Relaxed structures from a DFT study of the gas-phase protolysis Ga(OH)2F + H2O → Ga(OH)3 + HF

They can include metastable forms and fragments. Learned potentials proposed many of the starting structures.

The reactants' complex (1 F, 1 Ga, 4 H and 3 O atoms, singlet), relaxed in ωB97X-D3(BJ):
9
pbc="F F F"
Ga -0.285 0.443 0.022
F -0.418 0.92 -1.688
O 0.439 1.624 1.145
H 0.827 2.384 0.699
O -1.42 -0.81 0.632
H -1.831 -0.599 1.476
O 1.059 -1.061 -0.525
H 1.063 -1.044 -1.496
H 0.567 -1.858 -0.265
